Formula & Symmetry & Case & Functional & Remark & Overall reaction energy per atom removed [eV] \\
\hline
bulk CoF2 & P42/mnm & etch reaction CoF2(s) + CH4(g) → CoF(CH3)(g) + HF(g) & rev-vdW-DF2//r2SCAN+rVV10 & only r2SCAN+rVV10 has a lab check's verdict & 3.79 \\
α-AlF$_3$(01-12) at the pentacoordinated surface site & - & reaction Al* + 3 F* + iPrOH(g) → Al vacancy + AlF2(OiPr)(g) + HF(g) at a top Al atom (originally bonded to 5 F), simulation cell with a 1.92 nm² cross-section parallel to the surface & r2SCAN+rVV10 & this method missed its lab check on which materials etch & 6.16 \\